We ran r2SCAN on HSE06 geometries on a Ti_La center in hexagonal La2O3 (charge 0, spin 1/2, about Cs symmetry, nucleus: La with 7 O at 2.37 to 2.79 Å, 3.95 Å from the atom with the most spin, mean of 2 alike) (remark: hardly checked against measurements for such a metal; the isotropic part lacks core polarization) and found that its isotropic HFCC for lanthanum-139 is -3.25 MHz and its anisotropic ¹³⁹La hyperfine coupling constant b (A∥ = a + 2b) is 0.30 MHz.